First-principles data

TM run on trigonal Mo2PtS10Sn2 in P-3m1, No. 164 finished: net spin moment = 0.0 μB/atom
r2SCAN+rVV10 run on SnFe2I6 in C2/m finished: net spin moment = 0.9 μB/atom
GGA-PBEsol run on tetragonal Au2Ti in I4/mmm, No. 139, biaxially strained by -1.2% in the (100) plane finished: net spin moment = 0.1 μB/atom
vdW-DF-C09 run on rhombohedral yttrium orthoferrite in R-3c, No. 167, using the LaFeO3 cell parameters finished: net spin moment = 0.8 μB/atom
LDA run on orthorhombic AgAuRuV in Pmmm, No. 47 finished: net spin moment = 0.3 μB/atom
rev-vdW-DF2 run on hexagonal Mn3Pb in P63/mmc, No. 194 finished: net spin moment = 2.7 μB/atom
r²SCAN run on CoNi2Mn in R-3m finished: net spin moment = 1.7 μB/atom
LDA run on orthorhombic Au5Fe in Cmmm, No. 65 finished: net spin moment = 0.5 μB/atom